{"formula": "Bi2CoCuO6", "sg": "P1, No. 1", "xc": "r2SCAN+U+rVV10", "D_calc [g/cm³]": 8.41, "decomposition energy ΔE_d (compound minus competing phases) [meV per atom]": 38}
{"formula": "As4Ti3", "sg": "I-43d, No. 220", "xc": "r2SCAN+rVV10", "D_calc [g/cm³]": 6.29, "cohesive energy E_c [eV atom⁻¹]": 4.57, "D(E_F) [per eV per atom]": 0.283}